DFT results

reaction Mo((CH3)3CN)2(N(CH3)2)2(NH2)* → Mo((CH3)3CN)2(HN(CH3)2)(N(CH3)2)(NH)* on Mo/N-terminated β-Mo2N(001) by harmonic transition-state theory on r2SCAN+rVV10//rev-vdW-DF2 (remark: the same calculation in rev-vdW-DF2 missed its lab check on barriers; the program warned about an electronic state; a much lower path may exist) => log10 of the rate constant of the forward reaction in s⁻¹ at 200 °C -9.9, log10 of the rate constant of the forward reaction in s⁻¹ at 300 °C -5.6, log10 of the rate constant of the forward reaction in s⁻¹ at 400 °C -2.6, common logarithm of the rate constant of the back reaction in s⁻¹ at 300 °C -4.2
4H-carborundum (space group P63mc), carbon-arsenic pair (C_{i}–As_{Si}), 4H polytype, charge 0, spin 1/2, on the hexagonal site of Si, about Cs symmetry by HSE06 => integrated spin density summed over all As sites 0.02 electrons, integrated spin density summed over all C sites 0.83 electrons, integrated spin density summed over all Si sites 0.16 electrons
amorphous form of Ga2O3, O atom (bonded to 3 Ga; 4.00 Å from the defect) at interstitial H (charge -1; as H on metal; nearest metals Ga at 1.6 Å, Ga at 2.4 Å, Ga at 2.6 Å, Ga at 2.9 Å and Ga at 2.9 Å) by r²SCAN (remark: such values missed their lab check; a learned potential made the glass; the structure isn't a minimum in HSE06; usually not the lowest form at this charge) => ¹⁷O quadrupole coupling constant (C_Q) 6.15 MHz, asymmetry parameter η of the electric field gradient tensor 0.23
P21/c Hf0.5Zr0.5O2 co-doped with 6.25% Y on the cation sublattice and 3.12% F on the anion sublattice, stress-free, one quasi-random Hf15Zr15Y2O62F2 cell by r2SCAN+rVV10 => mean Z* of Y 3.98 e, mean Z* of Hf 5.15 e, mean Z* of Zr 5.22 e, mean Z* of O -2.59 e, mean Z* of F -1.53 e
monoclinic hafnium dioxide, vacancy-tin pair (V_{O}–Sn_{Hf}), charge 0, on the O site with 3 Hf at 2.04 to 2.14 Å by r²SCAN (remark: such values missed their lab check) => initial-state O 1s core-level binding energy shift relative to the pristine crystal for an atom 3.0 Å from the defect center (higher value of 2 inequivalent site types at that distance) 0.20 eV, O 1s BE shift vs. the defect-free crystal in the initial-state approximation (single atom 3.1 Å from the defect centre, 3rd highest in value of 3 environments at this distance) -0.23 eV, oxygen 1s initial-state chemical shift in binding energy, referenced to the perfect lattice, for the atom with the 2nd highest value among 3 distinct kinds lying 3.1 Å from the centre of the defect 0.11 eV, O 1s binding energy shift from the defect-free crystal in the initial-state approximation, for one atom 3.1 Å from the defect centre (highest value of 3 site types at this distance) 0.42 eV, initial-state shift in O 1s core-electron binding energy (ΔCEBE) from its perfect-crystal value, for a single atom 3.5 Å from the defect center -0.58 eV, initial-state shift in O 1s core-electron binding energy (ΔCEBE) from its perfect-crystal value, for a single atom 3.9 Å from the defect center 0.06 eV
bare TiN(100), reaction MoOCl4 → MoOCl3* + Cl* at a full inhibitor layer of bis(dimethylamino)dimethylsilane (bound by SiMe2(NMe2)2 → SiC4H12N* + C2H6N*; 1.1 per nm²), 1.78 nm² cell by r2SCAN+rVV10 => Bader partial charge on the reacting Ti atom in the transition-state structure 1.78 e, Bader partial charge on the reacting Mo atom in the transition-state structure 1.44 e, Bader partial charge on the reacting Cl atom in the transition-state structure -0.70 e
OH-terminated amorphous SiO2 (4.1 OH nm⁻²), tricarbonyl(trimethylenemethane)ruthenium adsorbed on a full inhibitor layer of methanesulfonic acid (bound by MeSO3H + OH* → CH3SO3* + H2O; 3.4 per nm²), 1.45 nm² cell by r2SCAN+rVV10 (remark: one patch of a glass that a learned potential made; the slab has a lower form) => shortest O–Si distance between the molecule and the surface (O in the molecule, Si in the surface) 3.18 angstrom, Δz of the precursor's Ru from the undisturbed layer's top heavy atom, positive above it 0.7 angstrom, net Bader charge of the adsorbed molecule 0.00 e
TiCl4 adsorbed on bare bixbyite-structured Y2O3(111), coverage 0.52 per nm², intact by r2SCAN+rVV10 (remark: at best metastable, as a reacted form is lower in r2SCAN+rVV10) => shortest interfacial Cl-Y bond, adsorbate Cl to substrate Y 2.85 angstrom, shortest interfacial Ti-O bond, adsorbate Ti to substrate O 1.73 angstrom, largest-magnitude change in Ti-Cl bond length on adsorption (signed) 0.277 angstrom